Computed values

Crystal; Space group; Case; Method; Remark; Result
cubic Mo3Si; Pm-3n, #223; point defect P_i, phosphorus in its most stable position, adjacent to 1 Si and 3 Mo, off-site displacement of host Si, uptake from PH3 with H2 evolution; DFT (r2SCAN); not checked against measurements; "heat of solution without zero-point correction 5.43 eV; dissolution energy including zero-point vibrational energy 5.27 eV"
MoP; P-6m2; Fe on Mo's site, rich limits set by the pure elements or spontaneous vacancies, ignoring other compounds; RPBE on r2SCAN geometries; not checked against measurements; "heat of solution of bulk iron at the Mo-rich limit 1.13 eV; heat of solution of bulk iron at the P-rich limit -0.13 eV"